Simulation summary

Task: estimate the DFT (PBEsol) result for B2 C3 Tb2 (100) (Cmmm) (film 5.0 angstroms in thickness).
Answer: work function 3.7 eV